Computed values

With LDA, we obtain for PbSnZn2Te4 (I-4) a computed band-gap energy of 0.40 eV.
With PET-OMat-S (machine-learned potential), we obtain for KLaSSe (R3m, no. 160) an enthalpy of formation of -1.87 eV/atom.